DFT results

InAlPAs [P222_1] was studied in PET-OMAD-S (machine-learned potential), where its shear modulus (VRH average) equals 31.30 GPa, its VRH-averaged elastic modulus E equals 81.15 GPa, its Poisson's ratio ν_H in the Hill approximation equals 0.296, its empirically estimated Vickers hardness equals 4.727 GPa, its longitudinal wave velocity of the polycrystalline aggregate equals 5.027 km/s and its speed of sound (shear waves, polycrystal) equals 2.705 km/s.
CaRh2GaGe [I4mm] was studied in DFT (PBEsol) (remark: without LO-TO splitting), where its maximum zone-center phonon frequency (no LO-TO splitting) equals 272 1/cm.